Calculated properties

formula  space group  case  method  result  observed
GaIn4N3As2  R3m, rhombohedral  under 5 GPa pressure  GGA-PBE  N(E) within ~0.2 eV of EF 0.176 states/eV per atom  -
Ba2PVO6  P4/mmm  -  PET-OMat-S (machine-learned potential)  cell volume per atom 13 Å3/atom  -
scandium aluminate  Cc, monoclinic  -  GGA-PBE  harmonic mean of the directional hole effective masses 3.039 m₀  -
hafnium titanate  Pnc2, orthorhombic  -  GGA-PBEsol  calculated band gap Eg 3.2 eV  HfTiO4 (orthorhombic, Pbcn): optical gap 3.42 eV (film, annealed, indirect allowed transition, XPS Hf:Ti 0.38:0.62, optical absorption)